With DFT (r2SCAN), we obtain for ScPd (space group Pm-3m) (remark: not checked against measurements) a Fermi surface area summed over both spins of 38.9 Å⁻², a mean Fermi velocity of 7.36 ×10⁵ m/s and a density of states at the Fermi level of 0.600 states/(eV atom).
Calculations on an isolated system of one neutral fluorine atom and one neutral iodine atom (most stable electronic state found, E = 0 for the dissociated atoms) with scalar-relativistic r²SCAN (remark: not checked against measurements) yield an interaction energy (1.1 Å apart) of 43.37 eV, an interaction energy (1.2 Å apart) of 24.12 eV, an interaction energy (1.3 Å apart) of 12.48 eV, an interaction energy (1.4 Å apart) of 5.512 eV, an interaction energy (1.5 Å apart) of 1.400 eV and an interaction energy (1.6 Å apart) of -0.957 eV.
With LDA on PBEsol geometries, we obtain for randomly placed O atoms on N sites in ZrN (space group Fm-3m) (12.0 per 100 lattice sites, or 24% of the N sites) a density of states at the Fermi level of 0.33 states/(eV atom).
With PBE0-D3(BJ)//ωB97X-D3(BJ), we obtain for the gas-phase dissociative electron attachment e⁻ + Sn(O)Me → SnMe + O⁻ (remark: not checked against measurements) a thermochemical threshold energy at 0 K of 2.28 eV.
With DFT (PBEsol), we obtain for randomly distributed Al vacancies in zirconium trialuminide (Al3Zr) (space group Pm-3m) (8% of Al sites, equivalent to 5.8 per 100 total lattice sites) a shortest distance from Zr to the nearest Zr of 3.96 Å, a shortest distance from Zr to the nearest Al of 2.79 Å and a shortest distance from Al to the nearest Al of 2.75 Å.
With CCSD(T)//ωB97X-D3(BJ), we obtain for the gas-phase dissociative ionization e⁻ + GaMe3(CO) → GaMe2(CO) + CH3⁺ + 2 e⁻ (remark: not checked against measurements) a thermochemical threshold energy at 0 K of 12.91 eV.
With r²SCAN-D4//ωB97X-D3(BJ), we obtain for the gas-phase dissociation GaMe(iPr) → Ga(iPr) + CH3 (remark: not checked against measurements) a bond dissociation energy at 0 K of 1.49 eV.
With TASK on r²SCAN geometries, we obtain for N-doped 3C-SiC (F-43m, 7.6×10²⁰ cm⁻³, 1.56% of C sites substituted) (periodic dopants in charge state q = 0, undoped lattice parameters from r2SCAN, w/o SOC) (remark: not checked against measurements) a Fermi level above the conduction band edge (undoped host with as many electrons in rigid bands) of 0.450 eV and a density of states at the Fermi level (undoped host with as many electrons in rigid bands) of 2.7e+21 per eV per cm³.